{"compound": "one adsorbed Pt atom on the bare (100) surface of TiN", "method": "r2SCAN+rVV10", "remark": "the program warned about an electronic state", "distance to the nearest N atom (at the easiest hop's saddle) [Å]": 2.30, "height above the clean surface's outermost atom (at the easiest hop's saddle) [Å]": 1.94, "Bader charge (at the easiest hop's saddle) [e]": -0.72, "magnitude of its Hirshfeld spin moment (at the easiest hop's saddle) [μB]": 0.23}
{"compound": "Ir", "space_group": "No. 225", "system": "single B-step kink (close-packed step, triangular microfacet) on (111), Ir atom with coordination number 8 (cutoff 3.25 Å) on the unreconstructed (9 11 5) vicinal surface, kink spacing 6.8 Å, terrace width 7.8 Å", "method": "PBEsol", "outward displacement from the bulk site (normal to the vicinal surface) [Å]": -0.10, "mean change in its bond lengths from the bulk [%]": -1.5, "centre of its occupied d states (relative to the Fermi level) [eV]": -3.05}
{"compound": "m-ZrO₂", "system": "complex formed by C incorporated on the O sublattice and Ge incorporated on the Zr sublattice, defect charge +2, O site with CN = 3, host d(O–Zr) = 2.05–2.16 Å", "method": "r2SCAN", "remark": "such values missed their lab check, which had only other elements", "initial-state Zr 3d binding-energy shift from the perfect crystal (one atom 3.1 Å from the defect's centre) [eV]": 0.30, "initial-state Zr 3d binding-energy shift from the perfect crystal (one atom 3.3 Å from the defect's centre) [eV]": 0.47, "initial-state Zr 3d binding-energy shift from the perfect crystal (one atom 3.4 Å from the defect's centre) [eV]": 0.49}
{"compound": "InGaZnO₄ in the amorphous state", "system": "O atom (bonded to 2 In, 1 Ga and 1 Zn; 3.28 Å from the defect) at interstitial H (charge -1; as a hydroxyl; nearest metals Zn at 2.6 Å, Zn at 2.7 Å, In at 2.7 Å, Ga at 3.1 Å and Ga at 3.3 Å)", "method": "LAK on r2SCAN geometries", "remark": "such values missed their lab check; a learned potential made the glass; metals trap two of the electrons, and in HSE06 such forms are almost never as stable as charge +1; includes a lasting rearrangement of the glass; the sign means little, as η is near 1", "quadrupole coupling C_Q of ¹⁷O [MHz]": -3.00}